First-principles data

Q: What does ωB97M-V/SMD//B3LYP-D4 give for the second intermediate in the aqueous cleavage of the Ti-N bond of Ti(OOH)(OH)2-NHTi(OH)3 (a cluster model of titanium nitride in peroxide) by H2O2 (keeping its O-O bond) (3 further explicit waters, etchant at 1 mol/L, a path on which the metal first binds the new group; at this point: with the bond whole and a new group other than water on the metal)?
A: The WBI(Ti–N_leaving) is 0.41, the IAO partial charge of the central Ti is 1.43 e and the partial charge on the leaving nitrogen from intrinsic atomic orbital analysis is -0.91 e.

Task: estimate the ωB97M-V/SMD//B3LYP-D4 result for the second transition state in the aqueous cleavage of the Ti-N bond of Ti(OH)3-NHTi(OH)3 (a cluster model of the oxidised surface of a nitride of Ti) by H2PO4⁻ (3 further explicit waters, etchant at 1 mol/L, a path on which the metal first binds the new group; at this point: Ti-O forms).
Answer: WBI(Ti–N_leaving) 0.35, IAO partial charge of the central Ti 1.48 e, partial charge on the leaving nitrogen from intrinsic atomic orbital analysis -0.93 e and WBI of the forming Ti–O bond 0.09

Task: estimate the ωB97M-V/SMD//B3LYP-D4 result for the second transition state in the aqueous cleavage of the Ti-N bond of TiF3-NH2 (a cluster model of the oxidised surface of a nitride of Ti) by HO2⁻ (keeping its O-O bond) (3 further explicit waters, etchant at 1 mol/L, a path on which the metal first binds the new group; at this point: Ti-N breaks).
Answer: WBI(Ti–N_leaving) 0.15, IAO partial charge of the central Ti 1.46 e and partial charge on the leaving nitrogen from intrinsic atomic orbital analysis -0.85 e